Computed values

crystal; case; functional; remark; ²⁵Mg HFC principal component Aii (smallest in magnitude) [MHz]; ²⁵Mg HFC principal component Aii (middle in magnitude) [MHz]; principal value of A(²⁵Mg) with the greatest magnitude [MHz]
rock salt MgO; Rh_Mg, charge -1, spin 1, about Oh symmetry, nucleus: Mg with 6 O at 1.97 to 2.12 Å, 4.25 Å from the atom with the most spin, mean of 6 alike; HSE06; the isotropic part lacks core polarization; -1.88; -1.88; -2.46